## low quartz (silicon(IV) oxide), oxygen–silicon divacancy (VO–VSi), charge +1, spin 1/2, about C1 symmetry, nucleus: Si with 4 O at 1.57 to 1.90 Å, 1.9 Å from the atom with the most spin
r²SCAN on HSE06 geometries results
remark: this charge is never the stable one; the isotropic part lacks core polarization
²⁹Si a_iso: 13.0 MHz
²⁹Si dipolar hyperfine coupling T (A∥ = a_iso + 2T): -0.83 MHz

## Si(110) slab with H atoms on the remaining surface sites, band of the wag of AsH2 bonded to Si (one mode per cell) at the reacting site after the step AsH3(g) → AsH2* + H* (at two bonded surface atoms (bare Si and bare Si)), 1.3 nm² cell
rev-vdW-DF2 results
remark: the product may have lower forms
harm. freq.: 561 cm⁻¹

## oxygen-deficient antipolar Pbca ZrO2 with cation fractions of 6.25% Al and 6.25% Gd compensated by vacancies at 3.12% of the oxygen positions, stress-free, one quasi-random Zr28Al2Gd2O62 cell
r²SCAN+rVV10 results
cell volume divided by the number of cation sites: 33.64 Å³

## layered Ruddlesden-Popper perovskite Sr2TiO4, (001) film clamped to the lattice of LaNiO3, space group I4/mmm
r²SCAN+rVV10 results
remark: not checked against measurements
Ti effective coordination number: 5.9
Δr_max(Ti) from the ideal site: 0.00 Å
Δr_max(O) from the ideal site: 0.04 Å

## gaseous In(dmae), name: (2-dimethylaminoethoxo)indium
ωB97M-V//ωB97X-D3(BJ) results
change in cation energy upon geometry optimization from the neutral structure: -0.24 eV

## the aqueous cleavage of the Si-Si bond of SiH(SiH3)(OH)-SiH3 (a cluster model of silicon) by H3PO4, 3 further explicit waters, etchant at 1 mol/L, direct path with no adduct
LC-ωPBE-D3(BJ)/SMD//B3LYP-D4 results
remark: this method missed its lab check
ΔG‡(25 °C, largest rise from reactants or any earlier minimum): 120.7 kJ/mol
log10 of the Eyring rate constant per bond (s⁻¹) at 25 °C and 1 M etchant: -8.4

## zinc-blende GaAs (space group F-43m), C on As's site next to a vacancy of As, charge +2
DFT (r2SCAN) results
remark: such values missed their lab check, which had only other elements; one k-point can split like atoms by about 0.3 eV
Ga 2p initial-state CLS (binding-energy scale, perfect-crystal reference) of one atom at a distance of 1.6 Å from the defect centre: 0.81 eV
initial-state contribution to the Ga 2p XPS binding-energy shift from the pristine crystal, averaged over 2 atoms 2.9 Å from the defect centre: 0.37 eV
initial-state contribution to the Ga 2p XPS binding-energy shift from the pristine crystal, averaged over 2 atoms 3.6 Å from the defect centre: 1.04 eV
Ga 2p initial-state CLS (binding-energy scale, perfect-crystal reference) of one atom at a distance of 4.0 Å from the defect centre: 0.24 eV
Ga 2p initial-state CLS (binding-energy scale, perfect-crystal reference) of one atom at a distance of 4.8 Å from the defect centre: 1.07 eV

## uptake of one H2O molecule by [B(OH)3](aq) yielding [B(OH)4]⁻(aq) plus H⁺(aq)
PBE0-D3(BJ)/SMD//B3LYP-D4 with no outer waters and a literature proton hydration energy results
remark: the same calculation in ωB97M-V/SMD missed its lab check; the method's mean absolute error on like measurements is 4.1 log units
pKa value at 25 °C: 15.4

## tetragonal P42/nmc HfO2 co-doped with La on 12.5% of cation sites and F on 6.25% of anion sites, stress-free, one quasi-random Hf28La4O60F4 cell
DFT (r2SCAN) results
remark: not checked against measurements; the tetragonal cell is distorted, and is tetragonal only on average
pseudocubic lattice parameter, shortest axis: 5.182 Å
intermediate pseudocubic lattice constant: 5.190 Å
largest of the three pseudocubic cell lengths: 5.208 Å

## H⁺ fragment ion production via e⁻ + SiH4 → SiH3 + H⁺ + 2e⁻ in the gas phase
r²SCAN-D4//ωB97X-D3(BJ) results
remark: not checked against measurements
thermochemical reaction threshold ΔE(0 K): 17.31 eV

## β-Si3N4(0001) with 6.0 NH2 and 6.0 NH per nm², band of the rock of CH3 bonded to Si (the 3rd highest in wavenumber of 4 such; one mode per cell) at the reacting site after the step N-H* + SiMe3(NMe2) → N-SiMe2(NMe2)* + CH4, 1.5 nm² cell
r²SCAN+rVV10 results
remark: such values missed their lab check in r2SCAN+rVV10; the product may have lower forms
harm. freq.: 749 cm⁻¹
harmonic wavenumber ν̃ of the deuterated analogue (D instead of H): 575 cm⁻¹

## amorphous InGaZnO4 (cooled at 270 K/ps), O atom (bonded to 2 Ga and 1 Zn; 3.23 Å from the defect) at interstitial H (charge -1; as H on metal; nearest metals Ga at 1.6 Å, Zn at 2.3 Å, Zn at 2.5 Å, In at 3.1 Å and Ga at 3.1 Å)
LAK on r²SCAN geometries results
remark: such values missed their lab check; a learned potential made the glass; usually not the lowest form at this charge
¹⁷O quadrupole coupling constant (C_Q): 5.29 MHz

## bare α-Al2O3(0001) slab, ordered monolayer of the thiol C12H23F3S (R-SH → RS* + H*, R = 12,12,12-trifluorododecyl, H* on a surface anion), 3.41 molecules per nm², 2 per cell
optB88-vdW on rev-vdW-DF2 geometries results
remark: not checked against measurements
monolayer formation energy per molecule from the uncoated substrate and the vapor (negative values favorable): -2.87 eV

## pristine Ru(0001), reaction Ru(dmbd)(CO)3 → Ru(dmbd)(CO)3* (between the inhibitors; Ru(dmbd)(CO)3 = tricarbonyl(2,3-dimethylbutadiene)ruthenium) at a full inhibitor layer of butanal (bound by butanal → C4H7O* + ½ H2; 3.8 per nm²), less one molecule per cell,, 1.57 nm² cell
rev-vdW-DF2//r²SCAN+rVV10 results
remark: not checked against measurements; the inhibitors move aside, over an unknown barrier; the top may be a constrained point on the way into the layer
saddle-point energy relative to the isolated reactants: 0.59 eV
transition-state energy relative to the adsorbed state: 1.29 eV

## Si–Si bond-breaking reaction between NH3 and the silicon model molecule SiH3-SiH3 in H2O solution, 3 further explicit waters, etchant at 1 mol/L, direct path with no adduct
LC-ωPBE-D3(BJ)/SMD//B3LYP-D4 results
remark: this method missed its lab check; no saddle was found, so a constrained structure stands in for it
Gibbs free energy of the first transition state (Si-N bond formation and Si-Si bond cleavage) relative to the separated reactants at 25 °C: 153.4 kJ/mol

## initially bare amorphous HfO2, after adsorbing 5.0 HBr per nm², 1.20 nm² cell
RPBE//r²SCAN+rVV10 results
remark: a rebuilt layer, which a real surface needn't reach; one patch of a glass that a learned potential made
change in the vacuum level from the unmodified surface, with potentials aligned deep in the slab: 0.90 eV

## gaseous Hf(NMe2)2(OEt), name: bis(dimethylamido)(ethoxo)hafnium
ωB97X-D3(BJ) results
ZPE: 6.356 eV

## amorphous InGaO_x (In/Ga = 3/1), In atom (neighbours O at 2.08, 2.08, 2.14, 2.18 and 2.29 Å; nearest metal In at 3.11 Å; 3.27 Å from the defect) at an O vacancy holding one H (charge 0; as H on metal; the missing O was bonded to 4 In; nearest metals In at 1.9 Å, In at 2.0 Å, In at 2.4 Å, In at 3.8 Å and In at 3.8 Å)
LAK on r²SCAN geometries results
remark: not checked against measurements; a learned potential made the glass; it may ionize in a larger cell; the isotropic part lacks core polarization; this form is never the stable one in HSE06
isotropic hyperfine constant A_iso of ¹¹⁵In: 171 MHz
principal value of A(¹¹⁵In) with the smallest magnitude: 166 MHz
intermediate-magnitude principal value of the ¹¹⁵In hyperfine tensor: 166 MHz
¹¹⁵In HFCC (largest-magnitude principal component): 180 MHz

## pristine Mo(110), MoO2Cl2 adsorbed on a full inhibitor layer of 2,2,6,6-tetramethyl-3,5-heptanedione (enol) (bound by Hthd → C11H19O2* + ½ H2; 1.3 per nm²), less one molecule per cell,, 1.54 nm² cell, gas at 10 Pa
transition-state theory on rev-vdW-DF2//r²SCAN+rVV10 results
remark: not checked against measurements; with estimated vibrations
log10(θ) at adsorption-desorption equilibrium for the intact molecule, 400 °C, reactions ignored: 0.0

## gas-phase reaction Sn(nPr)Cl3 → SnHCl3 + propene
ωB97M-V//PBE0-D3(BJ) results
remark: not checked against measurements
298 K reaction enthalpy: 124.5 kJ/mol
Gibbs free energy of reaction at 298 K and 1 bar: 77 kJ/mol
Gibbs free energy of reaction at 500 K and 1 bar: 41 kJ/mol
Gibbs free energy of reaction at 700 K and 1 bar: 6 kJ/mol

## monolayer MoS2 on a polar monolayer of CuInP2S6, 2×2 on 1×1 cells, the polar layer strained to fit, the polar layer's dipole towards MoS2, which lies on its side with the Cu
optB86b-vdW results
remark: not checked against measurements
VBM relative to the vacuum level above: -6.119 eV
vacuum-aligned CBM (top-side vacuum reference): -4.793 eV

## gas-phase dissociation Ni(CO)2(SMe2) → Ni(CO)(SMe2) + CO
PBE0-D3(BJ)//ωB97X-D3(BJ) results
remark: not checked against measurements
BDE at 0 K: 1.53 eV

## D022 Al3Ti(112) / 7.3 F atoms per nm² / D022 Al3Ti(112) junction, listed from the bottom up, close-packed rows parallel, the two leads twinned
r²SCAN + Landauer transport results
remark: this method missed its lab check on sharp joins of pure metals; an idealized interface; a lower structure may exist
AR: 2.86 fΩ m²
R̄: 59.6 %
area-normalized Landauer conductance: 0.2082 ×10¹⁵ S/m²

## wurtzite indium mononitride, substitutional Co impurity at the In site (CoIn), with chemical potentials relative to the elements of -0.07 eV for Co and 0 eV for In
r²SCAN with HSE06 band edges results
remark: an unsure finite-size correction; not checked against measurements
E_form at the VBM (q = +2): 0.86 eV
E_form at the VBM (q = +1): 1.11 eV
midgap formation energy: 1.45 eV